Calculated properties

A $\mathrm{C_{O}}$-$\mathrm{Ge_{Ga}}$ pair in monoclinic Ga$_{2}$O$_{3}$ (charge 0, at a 3-fold site of O and a 4-fold site of Ga, C1 symmetry, atom: the defect's C, with 1 Ge and 2 Ga as neighbours) was studied in DFT-r2SCAN, where its highest local vibrational mode (LVM) frequency with only this atom allowed to move equals 866 cm^-1, its Einstein-oscillator wavenumber ν̃_E for one atom vibrating along its second-stiffest axis in an otherwise rigid lattice equals 815 cm^-1 and its Einstein wavenumber along the softest principal axis (all other atoms fixed) equals 359 cm^-1.